Simulation summary

Task: estimate the PBE0-D3(BJ)/SMD//B3LYP-D4 with no outer waters result for the aqueous conversion of [Mn(C2H4O7P2)(H2O)4]²⁻ (octahedral, sextet, ligand bound by 2 phosphoryl O, protonated at alcohol O) to [Mn(C2H5O7P2)(OH)(H2O)2]²⁻ (trigonal bipyramidal, sextet, ligand bound by 2 phosphoryl O, protonated at alcohol O and phosphoryl O) (balanced by liquid water; ligand, in any protonation state: 1-hydroxyethane-1,1-diphosphonate) (remark: not checked against measurements).
Answer: standard Gibbs free energy change at 25 °C 6.0 kJ mol⁻¹

Q: What does ωB97M-V/SMD//B3LYP-D4 with 12 explicit outer waters and a learned potential's vibrations give for the aqueous conversion of [TiOCl3(H2O)2]⁻ (octahedral, singlet) to [TiOCl3(H2O)]⁻ (square pyramidal, singlet) (balancing H2O in the liquid state) (remark: not checked against measurements; unsure by about 10 kJ/mol)?
A: The standard Gibbs free energy change at 25 °C is 13.0 kJ mol⁻¹.